At the r2SCAN meta-GGA level, Pt10InPb in Pmmm shows a ΔH_f of -0.15 eV per atom. At the HSE06 hybrid DFT level, Sc3InS6 in R3 shows a cell volume per atom of 21.4 Å3/atom. At the GGA-PBEsol level, Cu2GeS3 in Imm2 shows an electronic density of states near the Fermi level (within about 0.4 eV) of 0.136 states/eV per atom. According to PET-OMat-S (machine-learned potential), Cs2Cd2SbBi in P4mm has a shear modulus (VRH average) of 8.51 GPa, an E_Hill of 21.42 GPa, an elastic stiffness c11 of 34.03 GPa, an elastic stiffness c12 of 6.95 GPa, an elastic stiffness c13 of 8.91 GPa and an elastic stiffness c33 of 18.93 GPa. When SrO (Fm-3m) is measured, the bulk modulus is 88 GPa (ultrasonics). At the AM05 level, rock salt SrO in Fm-3m shows a K_0 of 93 GPa. According to GGA-PBEsol, GeSiC in I-4m2 has a ΔH_f of 0.33 eV per atom. According to r2SCAN+rVV10+SOC, ZrTl6 in Fm-3m (remark: doubtful: it includes the strain energy of another functional's geometry) has a ΔH_f of 0.04 eV per atom. At the OFR2 level, ordered Zn0.5Cd0.5As2 in F222 (1 + 1 superlattice) (remark: doubtful) shows a directional harmonic mean hole mass ⟨1/m_h*⟩⁻¹ of 0.234 m_e. According to SCAN, YbNiPtAs2 in Cmme (1 + 1 superlattice) (remark: doubtful) has an electronic density of states near the Fermi level (within about 0.4 eV) of 0.446 states/eV per atom. According to r2SCAN meta-GGA, Ta3Te in Pm-3n has a cell volume per atom of 18.3 Å3/atom. At the HSE06 hybrid DFT level, Sr4BiSbBr2 in P2_1/m (2 + 2 superlattice) shows a ΔH_f of -1.58 eV per atom. At the SevenNet-l3i5 (machine-learned potential) level, Th2CuAgAs2O2 in P-4m2 shows a cell volume per atom of 17.7 Å3/atom. According to r2SCAN+rVV10, a sheet of CaTlSCl (two layers, parallel, Tl over Cl) (remark: doubtful) has an E_vac − E_CBM of 5.97 eV. At the r2SCAN meta-GGA level, LaIr2AsSi in I4mm shows an electronic density of states near the Fermi level (within about 0.4 eV) of 0.397 states/eV per atom. According to r2SCAN meta-GGA, tetragonal CrB in I41/amd has an electronic density of states near the Fermi level (within about 0.4 eV) of 0.571 states/eV per atom. According to PET-MAD-S 1.6 (machine-learned potential), Pd4AgAuSn2 in P4/nmm (2 + 2 superlattice) has a ΔH_f of -0.38 eV per atom.